Simulation summary

Within r²SCAN+rVV10, Hf3Zr3O10Se2(10-1) surface in P2_1/c is found to have a surface energy σ of 1.9 J m⁻².
Within r²SCAN+U, CuAl3O6(10-17) surface in R3 is found to have a surface energy σ of 1.6 J m⁻².
Within r²SCAN, the (110) surface of PdTeO4 in Cmmm is found to have a surface energy σ of 0.4 J m⁻².
The (111) surface of LiAg4Cd7In4Se15I in P1 was studied in r²SCAN, where its surface energy σ equals 0.4 J m⁻².
Pt5Sn2(112) surface in P4/mmm was studied in r²SCAN, where its surface energy σ equals 1.4 J m⁻².
YZnGaGe(01-12) surface in P-3m1 was studied in r²SCAN, where its surface energy σ equals 0.9 J m⁻².
Mg16Cd7Sb2Te23(010) surface in P1 was studied in r²SCAN, where its surface energy σ equals 0.3 J m⁻².
The (011) surface of CaBiZnO2(AsO4) in Pnma was studied in r²SCAN, where its surface energy σ equals 0.8 J m⁻².
Within r²SCAN+rVV10, baria(11-20) surface in P6_3/mmc is found to have a surface energy σ of 0.6 J m⁻².
Within r²SCAN+rVV10, the (10-17) surface of Ca4Ga2As2Te3 in R-3m is found to have a surface energy σ of 0.5 J m⁻².
ZrPt5Si(113) surface in P4/mmm was studied in r²SCAN, where its surface energy σ equals 1.9 J m⁻².
Within r²SCAN, the (10-1) surface of CuAl3PN5 in P21 is found to have a surface energy σ of 1.9 J m⁻².
Within r²SCAN, Ca6Au5Sb(100) surface in Immm is found to have a surface energy σ of 0.7 J m⁻².
Within r²SCAN+rVV10, cubic potassium metatantalate(211) surface is found to have a surface energy σ of 1.3 J m⁻².
Within r²SCAN+rVV10, silicon(II) chloride(100) surface in Cmcm is found to have a surface energy σ of 0.1 J m⁻².
Ce2Ac2O7(211) surface in Fd-3m was studied in r²SCAN+rVV10, where its surface energy σ equals 1.4 J m⁻².